Q: What does SCAN give for Nb1 S4 Se4 W3 (No. 187)?
A: The DOS near E_F (about ±0.4 eV) is 0.232 states/eV per atom.

Task: estimate the GGA-PBEsol result for F substituting for O (site 2 of 3) in Ba2SrTaO6 (P21/c) (1 in 24).
Answer: DOS near E_F (about ±0.4 eV) 0.845 states/eV per atom

Q: What does GGA-PBEsol give for Fe_Co in Ag1 Ba2 Co1 N1 (No. 123) (1 in 6) (remark: doubtful)?
A: The DOS near E_F (about ±0.4 eV) is 0.524 states/eV per atom, the electron spin polarization in an energy window around E_F is -7.89 %, the net spin magnetic moment per cell is 0.526 μB and the max. atomic spin moment m_s is 1.099 μB.

Q: What does r²SCAN+SOC give for neutral V_La (next to 2 Ge, 1 P and 3 Te) in Ge1 La6 P2 Te3 (No. 2) (36-atom cell) (remark: doubtful: the average over energy may be far from the value at the Fermi level itself, and can even change the other way)?
A: The DOS near E_F (about ±0.4 eV) is 0.329 states/eV per atom.

Q: What does GGA-PBEsol give for a neutral Ga vacancy in CaRh3Ga2 (P6/mmm) (36-atom cell)?
A: The DOS near E_F (about ±0.4 eV) is 0.650 states/eV per atom.

Q: What does GGA-PBEsol give for Ta4W3Mo (Pmmm)?
A: The DOS near E_F (about ±0.4 eV) is 0.763 states/eV per atom.

Task: estimate the HSE result for Ag1 Co4 Se8 (No. 119).
Answer: DOS near E_F (about ±0.4 eV) 0.342 states/eV per atom

Q: What does LDA give for Ga_Al in Heusler ScPd2Al (No. 225) (1 in 8)?
A: The DOS near E_F (about ±0.4 eV) is 0.525 states/eV per atom.

Task: estimate the MS0 result for neutral P_i in ordered In0.2Ga0.8P0.4Sb0.6 (No. 160) (30-atom cell).
Answer: DOS near E_F (about ±0.4 eV) 0.124 states/eV per atom

Q: What does AM05 give for neutral Mg_Ca in Au3 Ca3 Mg2 (No. 193) (32-atom cell)?
A: The DOS near E_F (about ±0.4 eV) is 0.522 states/eV per atom.

Task: estimate the HSE result for Cr1 Rh10 V1 (No. 8).
Answer: DOS near E_F (about ±0.4 eV) 0.809 states/eV per atom and excess enthalpy over a mechanical mixture of P-62m CrRh5 and P-62m VRh5 -5.211 meV atom⁻¹

Q: What does LDA give for Mg_Zn (site 2 of 2) in Ga1 Hf2 Zn3 (No. 69) (1 in 18)?
A: The DOS near E_F (about ±0.4 eV) is 0.464 states/eV per atom.

Q: What does OFR2 give for Pb substituting for Tl in LiTl2TiCl6 (R-3) (1 in 8)?
A: The DOS near E_F (about ±0.4 eV) is 0.294 states/eV per atom, the electron spin polarization in an energy window around E_F is 98.48 %, the net spin magnetic moment per cell is 5.001 μB and the max. atomic spin moment m_s is 1.095 μB.

Q: What does GGA-PBEsol give for Sn_P (8-fold site) in P2 W1 (No. 12) (1 in 24)?
A: The DOS near E_F (about ±0.4 eV) is 0.319 states/eV per atom.

Q: What does HSEsol give for neutral V_Mo (site 3 of 3) in Mo3 S6 Se2 Ti1 (No. 6) (24-atom cell) (remark: doubtful: the cell, or its vacuum, may be too small for this result)?
A: The DOS near E_F (about ±0.4 eV) is 0.296 states/eV per atom.

Q: What does GGA-PBEsol give for a neutral vanadium-on-Au antisite in Au2 Pd2 V1 (No. 139) (25-atom cell)?
A: The DOS near E_F (about ±0.4 eV) is 0.857 states/eV per atom, the electron spin polarization in an energy window around E_F is 11.18 %, the net spin magnetic moment per cell is 1.885 μB and the max. atomic spin moment m_s is 1.882 μB.

Task: estimate the r²SCAN+rVV10 result for Rh3 Se8 (No. 148).
Answer: DOS near E_F (about ±0.4 eV) 0.322 states/eV per atom

Task: estimate the GGA-PBEsol result for Al_Ge in Ge1 Ni3 Pt1 Si3 (No. 146) (1 in 4) (remark: doubtful: the average over energy may be far from the value at the Fermi level itself, and can even change the other way).
Answer: DOS near E_F (about ±0.4 eV) 0.384 states/eV per atom

Q: What does r²SCAN give for La1 O4 W1 (No. 15)?
A: The DOS near E_F (about ±0.4 eV) is 0.411 states/eV per atom.

Q: What does GGA-PBEsol give for As_Al in Al1 Cu1 Pt2 (No. 123) (1 in 8)?
A: The DOS near E_F (about ±0.4 eV) is 0.252 states/eV per atom.

Task: estimate the LDA result for CoNi (P-6m2).
Answer: DOS near E_F (about ±0.4 eV) 1.163 states/eV per atom, electron spin polarization in an energy window around E_F -64.93 %, max. atomic spin moment m_s 1.618 μB and orbital magnetic moment μ_L of the most magnetic species 0.074 μB
As measured, CoNi (Fm-3m) has an ordered moment of 1.8 μB (for Co, neutron diffraction).

Task: estimate the HSE result for neutral La_Ru in Ge2 La1 Ni1 Ru1 (No. 119) (25-atom cell).
Answer: DOS near E_F (about ±0.4 eV) 0.327 states/eV per atom

Q: What does r²SCAN+SOC give for Ga2 Pd1 Rh1 Sc4 (No. 166)?
A: The DOS near E_F (about ±0.4 eV) is 0.569 states/eV per atom.

Task: estimate the HISS result for Pt_Au in Au2 Cu1 Pd5 (No. 139) (12.5% Pt).
Answer: DOS near E_F (about ±0.4 eV) 0.583 states/eV per atom

Task: estimate the GGA-PBEsol result for Mg1 P2 Pt2 Y1 (No. 194).
Answer: DOS near E_F (about ±0.4 eV) 0.359 states/eV per atom

Task: estimate the HSE03 result for a neutral B interstitial in CoNiInSb (Pmma) (32-atom cell).
Answer: DOS near E_F (about ±0.4 eV) 0.352 states/eV per atom, electron spin polarization in an energy window around E_F -0.64 % and max. atomic spin moment m_s 1.669 μB

Q: What does r²SCAN give for Co_Ir in Ag1 Ir1 Sc2 (No. 123) (1 in 8)?
A: The DOS near E_F (about ±0.4 eV) is 0.592 states/eV per atom.

Task: estimate the r²SCAN result for Mo_Mn in L12 MnNi3 (No. 221) (1 in 8).
Answer: DOS near E_F (about ±0.4 eV) 0.639 states/eV per atom, electron spin polarization in an energy window around E_F -17.48 %, net spin magnetic moment per cell 39.48 μB and max. atomic spin moment m_s 3.684 μB

Q: What does GGA-PBEsol give for neutral V_N (site 4 of 5) in C1 Hf2 N5 Nb4 (No. 156) (48-atom cell)?
A: The DOS near E_F (about ±0.4 eV) is 0.380 states/eV per atom.

Q: What does GGA-PBEsol give for Pt16 Si9 Zn2 (No. 1) (close pair)?
A: The DOS near E_F (about ±0.4 eV) is 0.226 states/eV per atom.

Q: What does HSE give for P_Te in La3 S1 Te2 (No. 164) (1 in 8)?
A: The DOS near E_F (about ±0.4 eV) is 0.456 states/eV per atom.

Q: What does rVV10 give for a neutral Hf-on-Zr antisite in Hf2Zr2VS10 (C2/m) (30-atom cell) (remark: doubtful: the cells may differ in a second way, such as a distortion that only some of them made, so their differences needn't come from the stated change)?
A: The DOS near E_F (about ±0.4 eV) is 0.240 states/eV per atom.